First-principles data

r2SCAN+rVV10 with HSE06 band edges predicts that an AlGaAs2 (100) [P-4m2] [zincblende (110)]/germanium dioxide (110) [P4_2/mnm] heterostructure has a barrier height for holes going from AlGaAs2 to GeO2 of 2.57 eV and a barrier height for electrons going from GeO2 to AlGaAs2 of 0.568 eV.
r2SCAN+rVV10 with HSE06 band edges predicts that F-43m BeTe(110) on I4/mmm Ca4Bi2O(001) has a barrier height for holes going from BeTe to Ca4Bi2O of -2.02 eV and a barrier height for electrons going from Ca4Bi2O to BeTe of -0.563 eV.
r2SCAN+rVV10 with HSE06 band edges gives a SrBi2O4 (100) [C2/m]/scandium niobate (110) [P2/c] heterostructure a barrier height for holes going from SrBi2O4 to ScNbO4 of 1.13 eV and a barrier height for electrons going from ScNbO4 to SrBi2O4 of -0.478 eV.
r2SCAN+rVV10 with HSE06 band edges predicts that a SrMg2As2 (10-11) [P-3m1]/AlInAs2 (112) [P-4m2] [zincblende (110)] heterostructure has a barrier height for holes going from SrMg2As2 to AlInAs2 of 0.129 eV and a barrier height for electrons going from AlInAs2 to SrMg2As2 of 0.589 eV.
r2SCAN+rVV10 with HSE06 band edges predicts that I-42d CuAlS2(101) on R-3 CaPtF6(01-12) has a barrier height for holes going from CuAlS2 to CaPtF6 of 2.82 eV and a barrier height for electrons going from CaPtF6 to CuAlS2 of 1.30 eV.
r2SCAN+rVV10 with HSE06 band edges predicts that an AlInN2 (010) [Pmc2_1] [wurtzite (10-10)]/calcium telluride (100) [Fm-3m] heterostructure has a barrier height for holes going from AlInN2 to CaTe of -0.692 eV and a barrier height for electrons going from CaTe to AlInN2 of -0.201 eV.
r2SCAN+rVV10 with HSE06 band edges gives Pbcn CaNb2O6(010) on P2/c Lu2WO6(101) a barrier height for holes going from CaNb2O6 to Lu2WO6 of 0.205 eV and a barrier height for electrons going from Lu2WO6 to CaNb2O6 of 0.748 eV.
r2SCAN+rVV10 with HSE06 band edges gives a NaInS2 (10-11) [R-3m]/strontium metasilicate (100) [C2/c] heterostructure, lattice match 3 a barrier height for holes going from NaInS2 to SrSiO3 of 1.90 eV and a barrier height for electrons going from SrSiO3 to NaInS2 of -1.75 eV.
r2SCAN+rVV10 with HSE06 band edges predicts that F-43m AlAs(100) on Fm-3m AgCl(100), fit 2 has a barrier height for holes going from AlAs to AgCl of 2.23 eV and a barrier height for electrons going from AgCl to AlAs of 1.85 eV.
r2SCAN+rVV10 with HSE06 band edges predicts that a gallium arsenide (110) [F-43m]/barium stannate (110) [Pm-3m] heterostructure, lattice match 4 has a barrier height for holes going from GaAs to BaSnO3 of 2.32 eV and a barrier height for electrons going from BaSnO3 to GaAs of 1.04 eV.
r2SCAN+rVV10 with HSE06 band edges gives I4/mmm Sr2ZnN2(110) on Cmcm TlI(010) a barrier height for holes going from Sr2ZnN2 to TlI of 0.533 eV and a barrier height for electrons going from TlI to Sr2ZnN2 of -0.0957 eV.
r2SCAN+rVV10 with HSE06 band edges predicts that a cadmium telluride (110) [F-43m]/yttrium platinum antimonide (110) [F-43m] heterostructure has a barrier height for holes going from CdTe to YPtSb of -1.57 eV and a barrier height for electrons going from YPtSb to CdTe of -0.921 eV.
r2SCAN+rVV10 with HSE06 band edges predicts that Pmc21 AlInN2(100) [wurtzite (11-20)] on P4/nmm SrTiN2(001) has a barrier height for holes going from AlInN2 to SrTiN2 of 0.430 eV and a barrier height for electrons going from SrTiN2 to AlInN2 of 1.03 eV.
r2SCAN+rVV10 with HSE06 band edges gives a barium ditelluride (100) [I4/mcm]/cadmium selenide (10-10) [P6_3mc] heterostructure a barrier height for holes going from BaTe2 to CdSe of 1.46 eV and a barrier height for electrons going from CdSe to BaTe2 of 1.08 eV.
r2SCAN+rVV10 with HSE06 band edges predicts that a silver copper sulfide (010) [Cmcm]/calcium stannate (010) [Pnma] heterostructure has a barrier height for holes going from AgCuS to CaSnO3 of 2.52 eV and a barrier height for electrons going from CaSnO3 to AgCuS of -0.556 eV.
r2SCAN+rVV10 with HSE06 band edges gives a silver bromide (110) [Fm-3m]/potassium cuprate(III) (010) [Cmcm] heterostructure a barrier height for holes going from AgBr to KCuO2 of -0.842 eV and a barrier height for electrons going from KCuO2 to AgBr of -1.84 eV.
r2SCAN+rVV10 with HSE06 band edges predicts that a potassium bismuth sulfide (10-11) [R-3m]/BaMg2P2 (0001) [P-3m1] heterostructure, lattice match 2 has a barrier height for holes going from KBiS2 to BaMg2P2 of -0.610 eV and a barrier height for electrons going from BaMg2P2 to KBiS2 of -0.674 eV.
r2SCAN+rVV10 with HSE06 band edges gives Fd-3m La2Hf2O7(110) on P21/c LaTaO4(001) a barrier height for holes going from La2Hf2O7 to LaTaO4 of -0.513 eV and a barrier height for electrons going from LaTaO4 to La2Hf2O7 of 0.393 eV.
r2SCAN+rVV10 with HSE06 band edges predicts that a gallium fluoride (10-14) [R-3c]/InGaP2 (100) [P-4m2] [zincblende (110)] heterostructure has a barrier height for holes going from GaF3 to InGaP2 of -5.95 eV and a barrier height for electrons going from InGaP2 to GaF3 of 0.0351 eV.
r2SCAN+rVV10 with HSE06 band edges gives a zirconia (100) [P4_2/nmc]/magnesium fluoride (110) [P4_2/mnm] heterostructure a barrier height for holes going from ZrO2 to MgF2 of 3.25 eV and a barrier height for electrons going from MgF2 to ZrO2 of -0.688 eV.
r2SCAN+rVV10 with HSE06 band edges gives R-3m NaErS2(0001) on Cmcm Ta3N5(001) (remark: 4f levels left out) a barrier height for holes going from NaErS2 to Ta3N5 of -0.710 eV and a barrier height for electrons going from Ta3N5 to NaErS2 of 0.194 eV.
r2SCAN+rVV10 with HSE06 band edges gives Ibam SiS2(010) on P4/mbm KAlF4(001) a barrier height for holes going from SiS2 to KAlF4 of 1.25 eV and a barrier height for electrons going from KAlF4 to SiS2 of -4.57 eV.
r2SCAN+rVV10 with HSE06 band edges gives a cadmium sulfide (110) [F-43m]/zirconium oxysulfide (110) [P2_13] heterostructure a barrier height for holes going from CdS to ZrOS of 0.513 eV and a barrier height for electrons going from ZrOS to CdS of -0.859 eV.
r2SCAN+rVV10 with HSE06 band edges gives Pbcm CaNb2O4(100) on P63/mmc YCuO2(11-20) a barrier height for holes going from CaNb2O4 to YCuO2 of 2.13 eV and a barrier height for electrons going from YCuO2 to CaNb2O4 of 0.290 eV.